formula; system; method; remark; result
pyridine adsorbed on hydroxylated monoclinic HfO2(-111), with 2.3 terminal OH, 2.3 bridging OH and 2.3 H2O per nm²; coverage 0.76 × 10¹⁴ cm⁻², molecular state; RPA@PBEsol//r2SCAN+rVV10; not checked against measurements; adsorption energy E_ads (negative = exothermic) -1.10 eV
Hf(NMe2)4 adsorbed on GaN(0001), with NH2 on three in four of the top Ga atoms and NH3 on the rest; coverage 0.95 per nm², intact; RPBE-D3//r2SCAN+rVV10; "not checked against measurements; the slab has an unscreened polarization field"; adsorption energy E_ads (negative = exothermic) -0.71 eV
NH3/α-quartz SiO2(0001) (bare, Si–O–Si-terminated); coverage 0.70 × 10¹⁴ cm⁻², molecular state; HSE06-D3//r2SCAN+rVV10; not checked against measurements; adsorption energy E_ads (negative = exothermic) -0.19 eV
Ru(cymene)(chd) adsorbed on Ru(10-15); chd: 1,3-cyclohexadiene, cymene: p-cymene; optB88-vdW//rev-vdW-DF2; the same calculation in rev-vdW-DF2 missed its lab check; "E_ads (negative if bound) -5.51 eV; E_form (ref. Ru(s), CH4(g), H2(g)) 10.32 eV"
SOCl2 on the bare (101) surface of anatase TiO2; coverage 0.86 × 10¹⁴ cm⁻², molecular state; ωB97M-V//r2SCAN+rVV10; not checked against measurements; adsorption energy E_ads (negative = exothermic) -0.89 eV
RuCp2 adsorbed on a free monolayer of WSe2; coverage 0.66 per nm², intact; RPBE-D3//r2SCAN+rVV10; not checked against measurements; adsorption energy E_ads (negative = exothermic) -0.58 eV
W(NtBu)2(NMe2)2 adsorbed on β-Si3N4(0001) with 6.0 NH2 and 6.0 NH per nm²; coverage 0.67 × 10¹⁴ cm⁻², molecular state; RPBE-D3//r2SCAN+rVV10; not checked against measurements; adsorption energy E_ads (negative = exothermic) -0.87 eV
CH3CCH adsorbed on Cu(111); -; rev-vdW-DF2; this method missed its lab check; "E_ads (negative if bound) -1.36 eV; ΔE_form (ref. CH4(g) and H2(g)) 3.47 eV"
BH2N(C(CH3)(NCH3))(CH3) adsorbate on the Co(0001) slab; -; r2SCAN+rVV10//rev-vdW-DF2; the same calculation in rev-vdW-DF2 missed its lab check; "E_ads (negative if bound) -2.73 eV; formation energy w.r.t. BH3(g) + NH3(g) + CH4(g) + H2(g) 1.05 eV"
ZrCl4 on the 2×1 reconstructed Si(100) surface terminated by one Cl per dimer atom; coverage 0.85 × 10¹⁴ cm⁻², molecular state; r2SCAN+rVV10; not checked against measurements; adsorption energy E_ads (negative = exothermic) -0.34 eV
pyridine adsorbed on fluorinated bixbyite In2O3(111), with 3.4 bridging F per nm²; coverage 0.56 per nm², intact; rev-vdW-DF2//r2SCAN+rVV10; not checked against measurements; adsorption energy E_ads (negative = exothermic) -1.26 eV
RhF5 adsorbed on Al/Rh-terminated RhAl(110); -; RPBE//rev-vdW-DF2; the same calculation in rev-vdW-DF2 missed its lab check; "E_ads (negative if bound) -6.04 eV; E_form (ref. Rh(s), HF(g), H2(g)) 0.35 eV"
atomic chlorine adsorbate on unpassivated TiN(100); at an adsorbate coverage of 0.86 per square nanometre; rev-vdW-DF2; the same calculation in r2SCAN+rVV10 missed its lab check; "adsorption energy E_ads (negative = exothermic) -3.97 eV; adsorption energy relative to ½ Cl2 -2.55 eV"
SiH3(NiPr2) on θ-TaN(0001) with a full NH layer in place of the next N layer; coverage 1.12 × 10¹⁴ cm⁻², molecular state; r2SCAN+rVV10; "not checked against measurements; an idealized termination"; adsorption energy E_ads (negative = exothermic) -0.66 eV
SiH3 on Ir(111) precovered with 0.25 ML O in fcc sites, (2×2) cell; coverage 0.98 × 10¹⁴ cm⁻², molecular state; vdW-DF2; "not checked against measurements; at best metastable, as a reacted form is lower in r2SCAN+rVV10"; adsorption energy E_ads (negative = exothermic) -2.32 eV
SiH3Cl adsorbed on Ni/Si-terminated NiSi(111) precovered with 2.6 Si per nm²; 1.16 nm² cell; RPBE//rev-vdW-DF2; the same calculation in rev-vdW-DF2 missed its lab check on clean surfaces; "E_ads (negative if bound) 0.16 eV; shift in adsorption energy vs. the clean surface (positive if weaker) -0.02 eV"